Calculated properties

formula & space group & case & method & volume per atom [Å³ per atom] \\
\hline
LiAuH2 & R-3m, No. 166 & under uniaxial strain of +3% in the [0001] direction & PET-MAD-S 1.6 (machine-learned potential) & 11 \\
BaAsF & Cmcm, No. 63 & +1% biaxial strain parallel to (001) & PBEsol & 24 \\